Formula, Symmetry, Functional, Result
TaS2, R-3m, r²SCAN+rVV10, monolayer thickness between outermost atomic centers 3.04 Å; strain ε of the layer when freed from the bulk 0.0 %; bulk interlayer spacing 6.03 Å; closest atomic contact between neighboring layers 3.51 Å
BiTeI, P3m1, r²SCAN+rVV10, monolayer thickness between outermost atomic centers 3.78 Å; strain ε of the layer when freed from the bulk 0.0 %; bulk interlayer spacing 7.01 Å; closest atomic contact between neighboring layers 4.08 Å
ScSe2, P-1, r²SCAN+rVV10, monolayer thickness between outermost atomic centers 3.26 Å; bulk interlayer spacing 5.56 Å; closest atomic contact between neighboring layers 3.16 Å
NbS2, R3m, r²SCAN+rVV10, monolayer thickness between outermost atomic centers 3.12 Å; strain ε of the layer when freed from the bulk 0.0 %; bulk interlayer spacing 6.13 Å; closest atomic contact between neighboring layers 3.56 Å
CaSr7N3, P3m1, r²SCAN+rVV10, monolayer thickness between outermost atomic centers 2.92 Å; strain ε of the layer when freed from the bulk 0.2 %; bulk interlayer spacing 6.77 Å; closest atomic contact between neighboring layers 4.45 Å
Ni2PTe2, P6_3/mmc, r²SCAN+rVV10, monolayer thickness between outermost atomic centers 5.27 Å; strain ε of the layer when freed from the bulk 0.0 %; bulk interlayer spacing 8.89 Å; closest atomic contact between neighboring layers 4.15 Å
HfP2O6F2, P-3m1, r²SCAN+rVV10, monolayer thickness between outermost atomic centers 6.27 Å; strain ε of the layer when freed from the bulk -0.3 %; bulk interlayer spacing 5.72 Å; closest atomic contact between neighboring layers 3.07 Å
In2Zn3S6, P3m1, r²SCAN+rVV10, monolayer thickness between outermost atomic centers 15.71 Å; strain ε of the layer when freed from the bulk -0.4 %; bulk interlayer spacing 18.16 Å; closest atomic contact between neighboring layers 3.31 Å
MnNb2S6, C2/m, r²SCAN+rVV10, monolayer thickness between outermost atomic centers 3.62 Å; bulk interlayer spacing 5.95 Å; closest atomic contact between neighboring layers 3.40 Å
CuBiP2Se6, R-3, r²SCAN+rVV10, monolayer thickness between outermost atomic centers 3.57 Å; strain ε of the layer when freed from the bulk 0.0 %; bulk interlayer spacing 6.74 Å; closest atomic contact between neighboring layers 3.77 Å
PuLaO2I2, P4mm, r²SCAN+rVV10, monolayer thickness between outermost atomic centers 6.15 Å; strain ε of the layer when freed from the bulk -0.2 %; bulk interlayer spacing 9.18 Å; closest atomic contact between neighboring layers 4.22 Å
C12H12CdCl2N2O2, P-1, r²SCAN+rVV10, monolayer thickness between outermost atomic centers 9.48 Å; bulk interlayer spacing 7.81 Å; closest atomic contact between neighboring layers 2.06 Å
La[B(OH)4](SO4)·H2O, P-1, r²SCAN+rVV10, monolayer thickness between outermost atomic centers 8.71 Å; bulk interlayer spacing 8.27 Å; closest atomic contact between neighboring layers 1.81 Å
C7H4AgNO2S2, P2_1/c, r²SCAN+rVV10, monolayer thickness between outermost atomic centers 12.48 Å; bulk interlayer spacing 12.49 Å; closest atomic contact between neighboring layers 2.21 Å
PtCo2La6, P-31m, r²SCAN+rVV10, monolayer thickness between outermost atomic centers 2.86 Å; strain ε of the layer when freed from the bulk 1.8 %; bulk interlayer spacing 6.66 Å; closest atomic contact between neighboring layers 4.21 Å
IrNiBa2Si2, P-4m2, r²SCAN+rVV10, monolayer thickness between outermost atomic centers 5.88 Å; strain ε of the layer when freed from the bulk 0.0 %; bulk interlayer spacing 10.19 Å; closest atomic contact between neighboring layers 5.03 Å
Nb2Te, P4/nmm, r²SCAN+rVV10, monolayer thickness between outermost atomic centers 7.57 Å; strain ε of the layer when freed from the bulk 0.0 %; bulk interlayer spacing 10.70 Å; closest atomic contact between neighboring layers 4.00 Å
GaGeSe3, P-31m, r²SCAN+rVV10, monolayer thickness between outermost atomic centers 3.33 Å; strain ε of the layer when freed from the bulk 0.0 %; bulk interlayer spacing 6.70 Å; closest atomic contact between neighboring layers 3.81 Å
VTeS, C2/m, r²SCAN+rVV10, monolayer thickness between outermost atomic centers 3.27 Å; bulk interlayer spacing 6.16 Å; closest atomic contact between neighboring layers 3.69 Å
InTlF2, P4mm, r²SCAN+rVV10, monolayer thickness between outermost atomic centers 2.92 Å; strain ε of the layer when freed from the bulk -0.2 %; bulk interlayer spacing 5.14 Å; closest atomic contact between neighboring layers 3.57 Å
Ni2Te3, R-3m, r²SCAN+rVV10, monolayer thickness between outermost atomic centers 6.23 Å; strain ε of the layer when freed from the bulk -4.2 %; bulk interlayer spacing 8.50 Å; closest atomic contact between neighboring layers 3.49 Å
C, Immm, r²SCAN+rVV10, monolayer thickness between outermost atomic centers 6.86 Å; strain ε of the layer when freed from the bulk -0.3 %; bulk interlayer spacing 7.50 Å; closest atomic contact between neighboring layers 3.18 Å
VBr2, P-3m1, r²SCAN+U+rVV10, monolayer thickness between outermost atomic centers 3.01 Å; strain ε of the layer when freed from the bulk 0.0 %; bulk interlayer spacing 6.22 Å; closest atomic contact between neighboring layers 3.86 Å
InOBr, Pmmn, r²SCAN+rVV10, monolayer thickness between outermost atomic centers 5.89 Å; strain ε of the layer when freed from the bulk 0.0 %; bulk interlayer spacing 8.66 Å; closest atomic contact between neighboring layers 3.88 Å
InSeCl, P21/c, r²SCAN+rVV10, monolayer thickness between outermost atomic centers 3.09 Å; bulk interlayer spacing 6.14 Å; closest atomic contact between neighboring layers 3.71 Å
InAlSeS2, Cmc21, r²SCAN+rVV10, monolayer thickness between outermost atomic centers 7.39 Å; bulk interlayer spacing 9.79 Å; closest atomic contact between neighboring layers 3.88 Å
ZrSeS, Pmn2_1, r²SCAN+rVV10, monolayer thickness between outermost atomic centers 3.19 Å; strain ε of the layer when freed from the bulk 0.0 %; bulk interlayer spacing 6.13 Å; closest atomic contact between neighboring layers 3.75 Å
BSeF, Pm, r²SCAN+rVV10, monolayer thickness between outermost atomic centers 3.81 Å; bulk interlayer spacing 5.94 Å; closest atomic contact between neighboring layers 2.86 Å
NpSbBr6, C2, r²SCAN+rVV10, monolayer thickness between outermost atomic centers 3.27 Å; bulk interlayer spacing 6.28 Å; closest atomic contact between neighboring layers 3.87 Å
SnGeSe3, P-31m, r²SCAN+rVV10, monolayer thickness between outermost atomic centers 3.74 Å; strain ε of the layer when freed from the bulk -0.3 %; bulk interlayer spacing 6.75 Å; closest atomic contact between neighboring layers 3.70 Å
AuPt3Ba8, R-3m, r²SCAN+rVV10, monolayer thickness between outermost atomic centers 3.32 Å; strain ε of the layer when freed from the bulk 0.3 %; bulk interlayer spacing 7.45 Å; closest atomic contact between neighboring layers 4.80 Å
HfTe2, P-3m1, r²SCAN+rVV10, monolayer thickness between outermost atomic centers 3.49 Å; strain ε of the layer when freed from the bulk 0.0 %; bulk interlayer spacing 6.76 Å; closest atomic contact between neighboring layers 4.00 Å